{"formula": "Al3V5", "sg": "I-4m2", "case": "(100) surface plane, 9.2 Å film", "xc": "r2SCAN meta-GGA", "surface energy per unit area [J/m2]": 2.4}
{"formula": "Ge4S2SeTe", "sg": "P21/m", "case": "(010) surface plane, 3.9 Å film", "xc": "GGA-PBEsol", "surface energy per unit area [J/m2]": 0.2}
{"formula": "O3Sn2Zn", "sg": "Pmmn", "case": "two-dimensional crystal, 1 layer", "xc": "DFT-LDA", "E_f [eV/atom]": -1.2}
{"formula": "Ba3Bi4O10Sr", "sg": "Pmc21", "xc": "r2SCAN meta-GGA", "avg. distance from Ba to its 6 NNs [angstrom]": 2.722}
{"formula": "Pd5Sn", "sg": "R32", "case": "(10-10) surface plane, 5.5 Å film", "xc": "HSE06 hybrid DFT", "computed energy gap [eV]": 0.0}
{"formula": "Cd3PbSe2Te2", "sg": "Pmm2", "xc": "HSE06 hybrid DFT", "a [angstrom]": 4.517, "b-axis lattice constant [angstrom]": 4.632, "c [angstrom]": 13.28, "theoretical density [g/cm³]": 5.720, "mean distance to the closest neighbouring atom [angstrom]": 2.762, "avg. distance from Te to its 4 NNs [angstrom]": 2.902}
{"formula": "ordered Cd0.6Hg0.4Se", "sg": "Cm", "case": "Mg at the Cd position (Mg(Cd)) (site 2 of 2), 1 in 9", "xc": "PET-OMat-S+D3(BJ) (machine-learned potential)", "ΔE_sub [eV]": -1.3}
{"formula": "Nb2AuC", "sg": "R-3m", "case": "neutral Au vacancy, 28-atom cell", "xc": "WC", "density of states within about 0.4 eV of the Fermi energy [states/eV per atom]": 0.546}
{"formula": "Y8As4PSe3", "sg": "R-3m", "case": "neutral Y vacancy (next to 3 As, 1 P and 2 Se), 32-atom cell, from the pure elements", "xc": "HSE06 hybrid DFT", "remark": "doubtful: it includes the strain energy of another functional's geometry", "defect formation enthalpy ΔHf [eV]": 3.4}
{"formula": "Rb5AgAs2", "sg": "R-3m", "xc": "HSE06 hybrid DFT", "computed Eg (direct) [eV]": 1.298, "directional harmonic mean hole mass ⟨1/mh*⟩⁻¹ [m_0]": 1.220}
{"formula": "BaMg2PtSi", "sg": "I4mm", "case": "neutral Pt vacancy (V(Pt)), 25-atom cell, from the pure elements", "xc": "HSE06 hybrid DFT", "remark": "doubtful: it includes the strain energy of another functional's geometry", "defect formation enthalpy ΔHf [eV]": 2.4}
{"formula": "Sr2NiO3Cl", "sg": "P4/nmm", "xc": "DFT-LDA", "density of states within about 0.4 eV of the Fermi energy [states/eV per atom]": 0.457, "spin polarisation of the electronic states near the Fermi level [%]": -0.28, "largest local spin magnetic moment μ_spin [μ_B]": 0.552}
{"formula": "PbPd4Sc4Sn", "sg": "P4/m", "xc": "HSE06 hybrid DFT", "volume per atom [Å³/atom]": 19}
{"formula": "Ag3Co7", "sg": "Amm2", "xc": "GGA-PBEsol", "computed energy gap [eV]": 0.0}
{"formula": "Cu4Nb", "sg": "I4/m", "xc": "r2SCAN+rVV10", "density of states within about 0.4 eV of the Fermi energy [states/eV per atom]": 0.557}
{"formula": "HfZr2N3", "sg": "P-6m2", "case": "neutral Zr-on-Hf antisite, 48-atom cell, from the pure elements", "xc": "GGA-PBEsol", "defect formation enthalpy ΔHf [eV]": -0.1}
{"formula": "AgAsOS", "sg": "P21", "case": "neutral Ag vacancy (V(Ag)) (site 2 of 2), 32-atom cell, from the pure elements", "xc": "r2SCAN meta-GGA", "defect formation enthalpy ΔHf [eV]": 0.9}
{"formula": "BaCu3H2O10V2", "sg": "C2/m", "case": "P at the O position (P(O)) (site 1 of 4), 1 in 20", "xc": "GGA-PBEsol", "remark": "not the ground state; doubtful: two programs disagree under PBEsol", "density of states within about 0.4 eV of the Fermi energy [states/eV per atom]": 0.199, "spin polarisation of the electronic states near the Fermi level [%]": -27.25, "net spin magnetic moment per cell [μ_B]": 2.99, "largest local spin magnetic moment μ_spin [μ_B]": 0.566}
{"formula": "RuTa6W5", "sg": "Immm", "xc": "N12", "remark": "doubtful: it includes the strain energy of another functional's geometry", "E_f [eV/atom]": -0.2}
{"formula": "AgPt", "sg": "P4/nmm", "case": "(110) surface plane, 5.9 Å film", "xc": "r2SCAN meta-GGA", "work function φ [eV]": 4.8}
{"formula": "AsCr3", "sg": "Pm-3n", "case": "neutral C interstitial defect (C(i)), 32-atom cell", "xc": "rev-vdW-DF2", "density of states within about 0.4 eV of the Fermi energy [states/eV per atom]": 0.948}
{"formula": "Br2Sr2Te", "sg": "P-3m1", "case": "(11-20) surface plane, 7.1 Å film", "xc": "r2SCAN meta-GGA", "surface energy per unit area [J/m2]": 0.5}
{"formula": "Cd2Hg2STe3", "sg": "Cm", "case": "(010) surface, 4.5 Å film", "xc": "HISS", "computed Eg (direct) [eV]": 2.597}
{"formula": "CrRh3", "sg": "Pm-3m", "case": "(111) surface plane, 6.5 Å film", "xc": "GGA-PBEsol", "density of states within about 0.2 eV of the Fermi energy [states/eV per atom]": 1.337, "spin polarisation of the electronic states near the Fermi level [%]": 13.19, "largest local spin magnetic moment μ_spin [μ_B]": 2.446}